Simulation summary

Task: estimate the HLE16 result for the C_N defect (site 4 of 7) in Al2B5N7 in R3m (3.57% C) (remark: doubtful).
Answer: net spin magnetic moment per cell 0.191 Bohr magnetons and largest atomic spin magnetic moment 0.035 Bohr magnetons

Task: estimate the BLYP result for the neutral Pt_Ir defect in Al5PtCo2Ir2 in C2/m (30-atom cell, from the pure elements) (remark: doubtful: it includes the strain energy of another functional's geometry).
Answer: defect formation energy 0.22 eV

Q: What does r²SCAN give for Al substituting for Ge (site 8 of 9) in Ge9C in R3m (1 in 36)?
A: The substitution energy is 0.05 eV.

Task: estimate the HSE result for Al8Cu2Ag3Ni in Pm.
Answer: mean atomic volume 15.2 Å³/atom

Q: What does DD-r2SCANH give for the S_As defect (site 1 of 4) in Al2Ga2B3As7 in I-4m2 (7.14% S) (remark: doubtful: a hybrid seldom loses a moment, so this one has probably kept a false state from its start)?
A: The calculated largest energy gap near the Fermi level is 0.849 eV, the calculated electronic gap between occupied and empty levels is 0.000 eV, the net spin magnetic moment per cell is 0.000 Bohr magnetons and the largest atomic spin magnetic moment is 0.000 Bohr magnetons.

Task: estimate the PET-MAD-S 1.6 (machine-learned potential) result for the (11-20) surface of Bi2SbTe in R-3m (13.8 Å film).
Answer: surface energy 0.30 J m-2

Q: What does r²SCAN give for the Al_Si defect (site 5 of 8) in GeSi4C2 in Cm (1 in 24)?
A: The a-axis length is 5.830 Å, the lattice parameter b is 3.366 Å, the lattice parameter c is 20.62 Å, the average of the 4 shortest interatomic distances from the doping site is 2.319 Å and the relative change in volume per atom is 0.096 %.

Q: What does HSE give for the (101) facet of Cu4Pt5Mo in P4/mmm (5.4 Å film)?
A: The work function φ is 5.01 eV.

Task: estimate the GGA-PBEsol result for Zn2CaTeO6 in R3.
Answer: calculated largest energy gap near the Fermi level 1.984 eV and calculated electronic gap between occupied and empty levels 1.984 eV

Q: What does GGA-PBEsol give for Ag5Pt7 in C2/m?
A: The density of states within about 0.4 eV of the Fermi energy is 0.639 states/eV per atom, the G_VRH is 67.83 GPa, the Young's modulus E in the Hill approximation is 183.9 GPa, the ν (Hill average) is 0.355, the longitudinal wave velocity of the polycrystalline aggregate is 4.214 km/s and the isotropic aggregate V_S is 1.997 km/s.

Q: What does GGA-PBEsol give for H substituting for O (4-fold site) in CaSc2MoO6 in R3 (1 in 24)?
A: The substitution energy is 4.26 eV.

Task: estimate the r²SCAN result for the Cl_S defect (site 2 of 5) in a sheet of Sn4ZrS10 (1 in 20) (remark: doubtful).
Answer: work function φ 5.49 eV